Calculated properties

one Pt atom on a substrate-free 1T-PtSe2 single layer with an isolated Se vacancy in the upper atomic plane of Se was studied in r2SCAN+rVV10 (remark: not checked against measurements), where its out-of-plane diffusion barrier across the sheet from the top side, from the landing site equals 2.93 eV and its energy barrier for penetration through the sheet from below, measured from the landing site equals 0.70 eV.
single Nb atom on freestanding 1H-TaS2 monolayer with one S vacancy in the top S layer was studied in r2SCAN+rVV10 on rev-vdW-DF2 geometries (remark: not checked against measurements; from below, a trap on the path costs more to leave; noisy, as this method makes the sheet falsely magnetic), where its out-of-plane diffusion barrier across the sheet from the top side, from the landing site equals 2.21 eV and its energy barrier for penetration through the sheet from below, measured from the landing site equals 2.21 eV.
Within rev-vdW-DF2 on r2SCAN+rVV10 geometries, Li adatom on free-standing 1H-WSe2 monolayer with a WSe_3 vacancy cut from the upper face, one W removed with three of its Se neighbours (remark: not checked against measurements; leaving the opening costs more) is found to have an out-of-plane diffusion barrier across the sheet from the top side, from the landing site of 0.22 eV and an energy barrier for penetration through the sheet from below, measured from the landing site of 0.13 eV.
single W atom on freestanding 1H-WS2 monolayer with one S vacancy in the top S layer was studied in RPBE on r2SCAN+rVV10 geometries (remark: not checked against measurements; from below, a trap on the path costs more to leave; assumes that the spin changes freely), where its out-of-plane diffusion barrier across the sheet from the top side, from the landing site equals 4.33 eV and its energy barrier for penetration through the sheet from below, measured from the landing site equals 3.06 eV.
Within rev-vdW-DF2 on r2SCAN+rVV10 geometries, one Ir atom on free-standing graphene with a single C vacancy, at 2% biaxial tension (remark: not checked against measurements; the saddle is unconfirmed; leaving the opening costs more) is found to have a trans-sheet penetration energy barrier measured from the as-landed position of 2.58 eV.
Within RPBE on rev-vdW-DF2 geometries, Au single atom on pristine 1H-phase NbS2 monolayer, free-standing (remark: not checked against measurements) is found to have a trans-sheet penetration energy barrier measured from the as-landed position of 2.93 eV.
Cu/1H-WSe2 free-standing monolayer with a four-Se vacancy cluster made of two adjacent empty columns (one Cu atom) was studied in HSE06+rVV10 on r2SCAN+rVV10 geometries (remark: not checked against measurements; leaving the opening costs more), where its trans-sheet penetration energy barrier measured from the as-landed position equals 1.24 eV.
one Mn atom on free-standing monolayer 1T-SnS2 with one S vacancy in the upper face was studied in RPBE on r2SCAN+rVV10 geometries (remark: not checked against measurements; a trap on the path costs more to leave; from below, a trap on the path costs more to leave; assumes that the spin changes freely; this method shows no barrier at that structure), where its out-of-plane diffusion barrier across the sheet from the top side, from the landing site equals -0.06 eV.
Within r2SCAN+rVV10, one Rh atom adsorbed on a freestanding 1H-MoS2 monolayer bearing one upper-surface V_S, at 6% biaxial tension (remark: not checked against measurements; leaving the opening costs more) is found to have an out-of-plane diffusion barrier across the sheet from the top side, from the landing site of 1.32 eV and an energy barrier for penetration through the sheet from below, measured from the landing site of 1.32 eV.
one Ga atom on free-standing pristine monolayer 1T-ZrS2 was studied in rev-vdW-DF2 on r2SCAN+rVV10 geometries (remark: not checked against measurements; may not be converged), where its trans-sheet penetration energy barrier measured from the as-landed position equals 4.17 eV.
Y adatom on free-standing 1H-MoS2 monolayer with a MoS_3 vacancy cut from the upper face, one Mo removed with three of its S neighbours was studied in HSE06+rVV10 on r2SCAN+rVV10 geometries (remark: not checked against measurements; assumes that the spin changes freely; leaving the opening costs more), where its out-of-plane diffusion barrier across the sheet from the top side, from the landing site equals 0.67 eV and its energy barrier for penetration through the sheet from below, measured from the landing site equals 0.42 eV.
single Mo atom on freestanding 1H-TaS2 monolayer with an S divacancy formed by removing the top and bottom S atoms of one column was studied in rev-vdW-DF2 (remark: not checked against measurements), where its trans-sheet penetration energy barrier measured from the as-landed position equals 2.26 eV.